Calculated properties

hydroxyl-covered monoclinic HfO2(001) with a bridging OH density of 7.6 × 10¹⁴ cm⁻², surface Hf atom (bonded to 6 O, and to O of the adsorbate; 1.0 Å below the adsorbate-free surface's top heavy atom) beside reacted acetylacetone (enol) (split into C5H7O2 (on Hf) and H (on O)), coverage 0.95 per nm² by PBEsol ΔSCF on r2SCAN+rVV10 geometries (remark: its lab check passed, but had no case like this; other products may be lower; less sure for a transition metal in a compound) → core-level Hf 4f7/2 binding-energy shift (relative to the substrate's own line) 0.28 eV
β-Si3N4(0001) (6.0 NH2/nm², 6.0 NH/nm²), Hf atom (in C7H14HfN3; bonded to 3 N and 5 C, and to N of the surface) of the adsorbed product of the step N-Hf(C5H5)(NMe2)2* + N2H4 → N-Hf(C5H5)(NMe2)(NHNH2)* + HNMe2 (earlier: HfCp(NMe2)3 binds at N-H and loses NMe2 as HNMe2), coverage 0.67 per nm² by r2SCAN ΔSCF on r2SCAN+rVV10 geometries (remark: not checked against measurements; the product may have lower forms; less sure for a transition metal in a compound) → core-level Hf 4f7/2 binding-energy shift (relative to Hf bonded to 3 N and 5 C in gaseous HfCp(NMe2)3) -0.77 eV, initial-state part of the Hf 4f7/2 shift (relative to Hf bonded to 3 N and 5 C in gaseous HfCp(NMe2)3) -0.04 eV, final-state (screening) part of the Hf 4f7/2 shift (relative to Hf bonded to 3 N and 5 C in gaseous HfCp(NMe2)3) -0.73 eV
(101) face of alpha-cristobalite SiO2 carrying 4.9 hydroxyls per square nanometre as single silanols, Hf atom (in C2H7HfO2S; bonded to 2 O and S, and to 2 O of the surface) of the adsorbed product of the step O-Hf(OMe)3* + H2S → O-Hf(OMe)2(SH)* + MeOH (earlier: Hf(OMe)4 monomer binds at O-H and loses OMe as MeOH), coverage 0.61 per nm² by r2SCAN ΔSCF on r2SCAN+rVV10 geometries (remark: not checked against measurements; the product may have lower forms; less sure for a transition metal in a compound) → core-level Hf 4f7/2 binding-energy shift (relative to Hf bonded to 4 O in gaseous Hf(OMe)4) 0.67 eV, initial-state part of the Hf 4f7/2 shift (relative to Hf bonded to 4 O in gaseous Hf(OMe)4) 1.47 eV, final-state (screening) part of the Hf 4f7/2 shift (relative to Hf bonded to 4 O in gaseous Hf(OMe)4) -0.80 eV
hydroxylated α-Al2O3(0001), with 15.3 bridging OH per nm², Hf atom (in C12H27HfO3; bonded to 3 O, and to 3 O of the surface) of the adsorbed product of the step O-H* + Hf(OtBu)4 → O-Hf(OtBu)3* + tBuOH, coverage 0.73 per nm² by r2SCAN ΔSCF on r2SCAN+rVV10 geometries (remark: not checked against measurements; the product may have lower forms; less sure for a transition metal in a compound) → core-level Hf 4f7/2 binding-energy shift (relative to Hf bonded to 4 O in gaseous Hf(OtBu)4) -1.15 eV, initial-state part of the Hf 4f7/2 shift (relative to Hf bonded to 4 O in gaseous Hf(OtBu)4) -0.38 eV, final-state (screening) part of the Hf 4f7/2 shift (relative to Hf bonded to 4 O in gaseous Hf(OtBu)4) -0.77 eV
Si(100)-(2×1) with the dangling bond of every dimer atom saturated by one H, Hf atom (in C12H30HfN3; bonded to 3 N, and to Si of the surface) of the adsorbed product of the step Si-H* + Hf(NEt2)4 → Si-Hf(NEt2)3* + HNEt2, coverage 0.85 per nm² by PBEsol ΔSCF on r2SCAN+rVV10 geometries (remark: not checked against measurements; the product may have lower forms; less sure for a transition metal in a compound) → core-level Hf 4f7/2 binding-energy shift (relative to Hf bonded to 4 N in gaseous Hf(NEt2)4) 0.03 eV
dimerized Ge(100) (2×1) fully covered by OH/H pairs, one per dimer, with the OH groups in line along one side of the row, Hf atom (in C6H18HfN3; bonded to 3 N, and to O of the surface) of the adsorbed product of the step O-H* + Hf(NMe2)4 → O-Hf(NMe2)3* + HNMe2, coverage 0.78 per nm² by r2SCAN ΔSCF on r2SCAN+rVV10 geometries (remark: not checked against measurements; the product may have lower forms; less sure for a transition metal in a compound) → core-level Hf 4f7/2 binding-energy shift (relative to Hf bonded to 4 N in gaseous Hf(NMe2)4) -0.29 eV, initial-state part of the Hf 4f7/2 shift (relative to Hf bonded to 4 N in gaseous Hf(NMe2)4) 0.78 eV, final-state (screening) part of the Hf 4f7/2 shift (relative to Hf bonded to 4 N in gaseous Hf(NMe2)4) -1.07 eV